Q: What does vdW-DF-cx give for BaMnPbAs (Imm2) (remark: doubtful: it includes the strain energy of another functional's geometry)?
A: The formation energy per atom is -0.4 eV/atom.

Q: What does HSEsol give for BiFeO3 (R3c) (+1% biaxial strain in the (10-10) plane)?
A: The largest local spin magnetic moment μ_spin is 3.958 μ_B.
In experiments on unstrained BiFeO3 (R3c), the ordered moment is 3.8 μB (for Fe, approximate).